Ag12Bi3Sn in P4/mmm was studied in PET-OMat-S (machine-learned potential), where its min. optical phonon freq. at Γ (imag. as negative) equals 25.89 1/cm.
TaMoAsSb in Imm2, #44 was studied in PET-OMAD-S (machine-learned potential), where its min. optical phonon freq. at Γ (imag. as negative) equals 114.7 1/cm.
Within rev-vdW-DF2, CP2OSe2 in P2_12_12_1, #19 is found to have a min. optical phonon freq. at Γ (imag. as negative) of 20.95 1/cm.
Au5ScS4 in P-1, #2 was studied in PET-MAD-S 1.6 (machine-learned potential), where its min. optical phonon freq. at Γ (imag. as negative) equals 24.05 1/cm.
CdHfRh4Zn2 in P4/mmm, #123 was studied in PET-MAD-S 1.6 (machine-learned potential), where its min. optical phonon freq. at Γ (imag. as negative) equals 88.49 1/cm.
Within PBEsol, Nb2AuAl3 in R-3m, #166 is found to have a min. optical phonon freq. at Γ (imag. as negative) of 93.95 1/cm.
Within SevenNet-l3i5 (machine-learned potential), MgLa2HfO6 in R-3, #148 is found to have a min. optical phonon freq. at Γ (imag. as negative) of -40.61 1/cm.
XeC2O4F2 in C2/m, #12 (-3% isotropic strain within the (100) plane) was studied in rVV10, where its min. optical phonon freq. at Γ (imag. as negative) equals 49.76 1/cm.
Within rigid-ion Morse (force field), Sr4Sn3O10 in I4/mmm, #139 is found to have a min. optical phonon freq. at Γ (imag. as negative) of 58.00 1/cm.
Within PET-OMat-S (machine-learned potential), CrNi4Au3 in I4/mmm, #139 is found to have a min. optical phonon freq. at Γ (imag. as negative) of 78.20 1/cm.
LaPtPdAl2 in P4/nmm, #129 was studied in PET-OMat-S (machine-learned potential), where its min. optical phonon freq. at Γ (imag. as negative) equals 57.38 1/cm.
Within SevenNet-0 (machine-learned potential), Cd2GePbP4 in I-4, #82 is found to have a min. optical phonon freq. at Γ (imag. as negative) of 48.50 1/cm.
Within PBEsol, Cu2InSn in Pmmn, #59 (Pmmn before relaxation) is found to have a min. optical phonon freq. at Γ (imag. as negative) of 43.45 1/cm.
Within PBEsol, CdGaPSe in R3m, #160 is found to have a min. optical phonon freq. at Γ (imag. as negative) of 48.50 1/cm.
Within MACE-MPA-0 (machine-learned potential), Ga4SbSe3 in I4/mmm, #139 is found to have a min. optical phonon freq. at Γ (imag. as negative) of -50.16 1/cm.
Within PET-OMat-S (machine-learned potential), Fe14CoIn in Cmmm is found to have a min. optical phonon freq. at Γ (imag. as negative) of 82.13 1/cm.